First-principles data

- RhCu2Al3 in No. 164: PET-OMat-S (machine-learned potential) (remark: without LO-TO splitting) highest optical phonon frequency at Γ 308 cm-1
- HfSnPt2S8 in No. 10: rVV10 (remark: without LO-TO splitting) highest optical phonon frequency at Γ 325 cm-1
- TaPtCoZn in F-43m: r2SCAN (remark: not the ground state; without LO-TO splitting) highest optical phonon frequency at Γ 192 cm-1
- C10H7As3 in P-1: rVV10 (remark: without LO-TO splitting) highest optical phonon frequency at Γ 3092 cm-1
- GeH3Cl in Cmc21, at 4 GPa: PET-OMAD-S+D3(BJ) (machine-learned potential) (remark: without LO-TO splitting) highest optical phonon frequency at Γ 2164 cm-1
- In5Al3N4As4 in R3m: PET-OMAD-S (machine-learned potential) (remark: without LO-TO splitting) highest optical phonon frequency at Γ 700 cm-1
- SnSiFe6Ge4 in No. 191: MACE-MPA-0 (machine-learned potential) (remark: without LO-TO splitting) highest optical phonon frequency at Γ 339 cm-1
- FePt2Ni in P2/m: EAM (force field) (remark: without LO-TO splitting) highest optical phonon frequency at Γ 248 cm-1
- In3Cu2Co2Sb3 in No. 156: HSE06 (remark: without LO-TO splitting) highest optical phonon frequency at Γ 228 cm-1
- C23H11F5O2S2 in No. 2, pressure: 1 GPa: PET-OMat-S+D3(BJ) (machine-learned potential) (remark: without LO-TO splitting) highest optical phonon frequency at Γ 3226 cm-1
- HfZrNbN3 in No. 156: PET-OMat-S (machine-learned potential) (remark: without LO-TO splitting) highest optical phonon frequency at Γ 520 cm-1
- Be4FePb in No. 216: AM05 (remark: without LO-TO splitting) highest optical phonon frequency at Γ 689 cm-1
- WS2, sheet, +1% biaxial strain in its plane: WC (remark: without LO-TO splitting) highest optical phonon frequency at Γ 429 cm-1
- C13H9NSe in No. 19, pressure: 1 GPa: r2SCAN+D3(BJ) (remark: without LO-TO splitting) highest optical phonon frequency at Γ 3225 cm-1
- CaIn3 in No. 221: LDA (remark: without LO-TO splitting) highest optical phonon frequency at Γ 193 cm-1
- La4PTe2S in No. 10: PBEsol (remark: without LO-TO splitting) highest optical phonon frequency at Γ 270 cm-1